Calculated properties

Q: What does r2SCAN give for an O atom (bonded to 3 In and 1 Zn; 3.39 Å from the defect) at interstitial H (charge -1; as H on metal; nearest metals Zn at 1.7 Å, In at 1.9 Å, In at 2.7 Å, In at 3.1 Å and In at 3.2 Å) in amorphous In-Zn oxide (In:Zn = 2:1) (remark: such values missed their lab check; a learned potential made the glass; usually not the lowest form at this charge; the sign means little, as η is near 1)?
A: The quadrupole coupling C_Q of ¹⁷O is 2.06 MHz and the field-gradient asymmetry η is 1.

Task: estimate the r2SCAN result for an O atom (bonded to 3 Ga; 2.66 Å from the defect) at interstitial H (charge -1; as a hydroxyl; nearest metals Ga at 2.4 Å, Zn at 2.4 Å, Ga at 2.5 Å, Ga at 2.5 Å and In at 2.8 Å) in amorphous In-Ga-Zn-O (In:Ga:Zn = 1:4:1) (remark: such values missed their lab check; a learned potential made the glass; metals trap two of the electrons, and in HSE06 such forms are almost never as stable as charge +1).
Answer: quadrupole coupling C_Q of ¹⁷O 6.05 MHz and field-gradient asymmetry η 0.30

Q: What does r2SCAN give for an O atom (bonded to 3 In and 1 Ga; 2.49 Å from the defect) at an O vacancy with one H 4.3 Å away (charge -1; as H on metal; the missing O was bonded to 2 In and 1 Ga; the metals nearest to the vacant site are In at 1.8 Å, In at 2.0 Å, In at 2.2 Å, In at 2.3 Å and In at 3.8 Å) in amorphous indium-gallium oxide (2:1 In:Ga) (remark: such values missed their lab check; a learned potential made the glass; it may ionize in a larger cell; metals trap two of the electrons, and in HSE06 such forms are almost never as stable as charge +1; the sign means little, as η is near 1)?
A: The quadrupole coupling C_Q of ¹⁷O is 0.97 MHz and the field-gradient asymmetry η is 0.92.

Q: What does HSE06 on r2SCAN geometries give for an O atom (bonded to 4 Zn; 2.88 Å from the defect) at two interstitial H from a split H2 (charge 0; as one H on metal and a hydroxyl; the metals nearest to either H are Zn at 1.6 Å, Zn at 2.4 Å, Zn at 2.5 Å, In at 2.6 Å and In at 2.7 Å) in amorphous indium-zinc oxide (1:5 In:Zn) (remark: such values missed their lab check; a learned potential made the glass; includes a lasting rearrangement of the glass)?
A: The quadrupole coupling C_Q of ¹⁷O is -1.51 MHz.

Q: What does HSE06 on r2SCAN geometries give for an O atom (bonded to 2 In and 1 Ga at 1.83 to 2.22 Å) in amorphous indium-gallium oxide (1:1 In:Ga) (defect-free, quenched sample 5) (remark: such values missed their lab check; a learned potential made the glass)?
A: The quadrupole coupling C_Q of ¹⁷O is 5.61 MHz.

Task: estimate the LAK on r2SCAN geometries result for an O atom (bonded to 3 Ga; 3.69 Å from the defect) at interstitial H (charge -1; as H on metal; nearest metals Ga at 1.6 Å, Zn at 2.1 Å, Ga at 2.9 Å, Zn at 3.0 Å and Zn at 3.3 Å) in amorphous gallium-zinc oxide (1:1 Ga:Zn) (remark: such values missed their lab check; a learned potential made the glass; usually not the lowest form at this charge).
Answer: quadrupole coupling C_Q of ¹⁷O 4.02 MHz

Task: estimate the r2SCAN result for an O atom (bonded to 4 Zn; 3.52 Å from the defect) at an O vacancy holding one H (charge -1; as H on metal; the missing O was bonded to 3 In and 1 Zn; nearest metals In at 2.1 Å, Zn at 2.3 Å, In at 2.4 Å, In at 2.4 Å and In at 3.1 Å) in amorphous In-Ga-Zn-O (In:Ga:Zn = 1:3:6) (remark: such values missed their lab check; a learned potential made the glass; it may ionize in a larger cell; metals trap two of the electrons, and in HSE06 such forms are almost never as stable as charge +1; the sign means little, as η is near 1).
Answer: quadrupole coupling C_Q of ¹⁷O -2.02 MHz and field-gradient asymmetry η 0.98

Task: estimate the HSE06 on r2SCAN geometries result for an O atom (bonded to 2 Ga; to 2 In and 2 Ga without the defect; 2.70 Å from the defect) at an O vacancy with one H 2.9 Å away (charge -1; as H on metal; the missing O was bonded to 2 In and 2 Ga; the metals nearest to the vacant site are Zn at 0.9 Å, In at 2.2 Å, In at 2.4 Å, Ga at 2.6 Å and Zn at 3.4 Å) in amorphous In-Ga-Zn-O (In:Ga:Zn = 2:3:1) (remark: such values missed their lab check; a learned potential made the glass; metals trap two of the electrons, and in HSE06 such forms are almost never as stable as charge +1).
Answer: quadrupole coupling C_Q of ¹⁷O -4.32 MHz

Task: estimate the LAK on r2SCAN geometries result for an O atom (bonded to 4 In; 3.00 Å from the defect) at an O vacancy (charge +2; the missing O was bonded to 4 In; nearest metals In at 2.2 Å, In at 2.4 Å, In at 2.5 Å, In at 2.8 Å and Zn at 3.3 Å) in amorphous In-Ga-Zn-O (In:Ga:Zn = 3:1:1) (remark: such values missed their lab check; a learned potential made the glass; includes a lasting rearrangement of the glass; the sign means little, as η is near 1).
Answer: quadrupole coupling C_Q of ¹⁷O -2.50 MHz

Task: estimate the LAK on r2SCAN geometries result for an O atom (bonded to 4 In; 3.37 Å from the defect) at an O vacancy holding two H (charge +2; as one H on metal and a hydroxyl; the missing O was bonded to 3 In and 1 Ga; nearest metals Ga at 1.8 Å, In at 2.2 Å, In at 2.5 Å, In at 2.8 Å and In at 3.6 Å) in amorphous In-Ga-Zn oxide (In:Ga:Zn = 10:1:1) (remark: such values missed their lab check; a learned potential made the glass; includes a lasting rearrangement of the glass).
Answer: quadrupole coupling C_Q of ¹⁷O 0.45 MHz

Task: estimate the r2SCAN result for an O atom (bonded to 4 In; 3.55 Å from the defect) at an O vacancy holding two H (charge +2; as one H on metal and a hydroxyl; the missing O was bonded to 1 In, 1 Ga and 1 Zn; nearest metals Zn at 1.9 Å, Ga at 1.9 Å, In at 2.3 Å, Ga at 3.3 Å and In at 3.7 Å) in amorphous In-Ga-Zn oxide (In:Ga:Zn = 3:2:1) (remark: such values missed their lab check; a learned potential made the glass).
Answer: quadrupole coupling C_Q of ¹⁷O 4.00 MHz and field-gradient asymmetry η 0.22

Q: What does HSE06 on r2SCAN geometries give for an O atom (bonded to 3 Ga at 1.81 to 1.97 Å) in amorphous gallium-zinc oxide (2:1 Ga:Zn) (defect-free, quenched sample 8) (remark: such values missed their lab check; a learned potential made the glass)?
A: The quadrupole coupling C_Q of ¹⁷O is 4.94 MHz.